Compound  System  Method  Remark  Core-level Zr 3d5/2 binding energy (from the vacuum level of the adsorbate-free surface, calibrated to one measured line) [eV]
pristine monoclinic ZrO₂(1̄11)  surface Zr atom (bonded to 6 O, and to O of the adsorbate; 1.3 Å below the adsorbate-free surface's top heavy atom) beside intact adsorbed CF3COOH, coverage 0.75 per nm²  r2SCAN ΔSCF on r2SCAN+rVV10 geometries  its lab check passed, but had no case like this; its calibration, in a metal, may not carry over; at best metastable, as a reacted form is lower; a bond of the surface opens; less sure for a transition metal in a compound  186.88